DFT results

| Crystal | Symmetry | Case | Theory | Volume [Å³/atom] |
|---|---|---|---|---|
| In<sub>2</sub>P<sub>3</sub>N<sub>5</sub> | I-4m2 | P = 2 GPa | PBEsol | 12.2 |